Calculated properties

At the DFT (PBEsol) level, BaSrPtSi (R3m, #160) shows a product of resistivity and electron mean free path in the ab plane of 26.87 10⁻¹⁶ Ω m² and a Poisson's ratio (Hill) of 0.327.
According to r2SCAN meta-GGA, Au$_{2}$SiSb (R-3m, #166) has a product of resistivity and electron mean free path in the ab plane of 8.098 10⁻¹⁶ Ω m² and an out-of-plane (c-axis) ρλ product of 9.337 10⁻¹⁶ Ω m².
At the DFT (PBEsol) level, RhCu (R-3m, #166) (lattice fixed to that of PtCu) shows a product of resistivity and electron mean free path in the ab plane of 4.930 10⁻¹⁶ Ω m² and an out-of-plane (c-axis) ρλ product of 5.480 10⁻¹⁶ Ω m².
At the r2SCAN meta-GGA level, MgTiIrPt (I-4m2, #119) shows a product of resistivity and electron mean free path in the ab plane of 134.1 10⁻¹⁶ Ω m² and an out-of-plane (c-axis) ρλ product of 5.588 10⁻¹⁶ Ω m².
According to r²SCAN+rVV10, NbAuAl (P-6m2, #187) (lattice fixed to that of HfAuAl) has a product of resistivity and electron mean free path in the ab plane of 24.39 10⁻¹⁶ Ω m² and an out-of-plane (c-axis) ρλ product of 17.40 10⁻¹⁶ Ω m².
At the r2SCAN meta-GGA level, TiCu$_{2}$Al (P4mm, #99) shows a product of resistivity and electron mean free path in the ab plane of 11.35 10⁻¹⁶ Ω m² and an out-of-plane (c-axis) ρλ product of 9.006 10⁻¹⁶ Ω m².
At the mBEEF level, IrRh (P-6m2, #187) shows a product of resistivity and electron mean free path in the ab plane of 4.763 10⁻¹⁶ Ω m² and an out-of-plane (c-axis) ρλ product of 3.045 10⁻¹⁶ Ω m².
According to DFT (PBEsol), Zr$_{2}$Nb$_{2}$Zn (I4/mmm, #139) has a product of resistivity and electron mean free path in the ab plane of 6.937 10⁻¹⁶ Ω m², an out-of-plane (c-axis) ρλ product of 20.81 10⁻¹⁶ Ω m², a Poisson's ratio (Hill) of 0.345, a v$_{L}$ (polycrystal) of 4.932 km/s, an aggregate shear-wave velocity V$_{S}$ of 2.398 km/s and a Debye characteristic temperature from elastic data of 302.8 K.
At the DFT (PBEsol) level, La2Ni3Ge (P-6m2) shows a product of resistivity and electron mean free path in the ab plane of 15.73 10⁻¹⁶ Ω m², an out-of-plane (c-axis) ρλ product of 31.14 10⁻¹⁶ Ω m², a Poisson's ratio (Hill) of 0.368, a v$_{L}$ (polycrystal) of 4.227 km/s, an aggregate shear-wave velocity V$_{S}$ of 1.933 km/s and a Debye characteristic temperature from elastic data of 241.4 K.
According to DFT (PBEsol), LaOs$_{2}$Al$_{2}$B (P4/mmm, #123) has a product of resistivity and electron mean free path in the ab plane of 26.10 10⁻¹⁶ Ω m², an out-of-plane (c-axis) ρλ product of 26.51 10⁻¹⁶ Ω m², a Poisson's ratio (Hill) of 0.224, a v$_{L}$ (polycrystal) of 5.592 km/s, an aggregate shear-wave velocity V$_{S}$ of 3.336 km/s and a Debye characteristic temperature from elastic data of 431.5 K.
According to r2SCAN meta-GGA, TiCu2Sn (P4/mmm) has a product of resistivity and electron mean free path in the ab plane of 12.40 10⁻¹⁶ Ω m² and an out-of-plane (c-axis) ρλ product of 8.873 10⁻¹⁶ Ω m².
At the DFT (PBEsol) level, VTaC (R3m, #160) shows a product of resistivity and electron mean free path in the ab plane of 12.62 10⁻¹⁶ Ω m² and an out-of-plane (c-axis) ρλ product of 10.52 10⁻¹⁶ Ω m².